## Fe3MoAl2 (P3m1)
LAK results
remark: doubtful: it includes the strain energy of another functional's geometry
E_mix (ref. Fe2Al and Mo2Al, both P-3m1): 134.5 meV/atom